{"formula": "gamma-molybdenum monocarbide", "sg": "P-6m2, hexagonal", "case": "(11-20) slab, d_slab = 8.7 Å", "xc": "r²SCAN", "density of states N(E) averaged over approximately EF ± 0.2 eV [states/eV per atom]": 0.413}
{"formula": "MnP-type zirconium monotelluride", "sg": "Pnma, orthorhombic", "case": "(0 1 0) slab, d_slab = 7.5 Å", "xc": "LDA", "density of states N(E) averaged over approximately EF ± 0.2 eV [states/eV per atom]": 0.700}
{"formula": "ordered W0.5Mo0.5Ge0.5Si1.5", "sg": "Amm2, orthorhombic", "case": "(0 1 0) slab, d_slab = 9.1 Å", "xc": "r²SCAN", "density of states N(E) averaged over approximately EF ± 0.2 eV [states/eV per atom]": 0.413}
{"formula": "PPbSY", "case": "film with its surfaces parallel to the (110) planes, thickness t ≈ 12 Å (ordered-cell indices)", "xc": "revPBE", "remark": "doubtful", "density of states N(E) averaged over approximately EF ± 0.2 eV [states/eV per atom]": 0.068}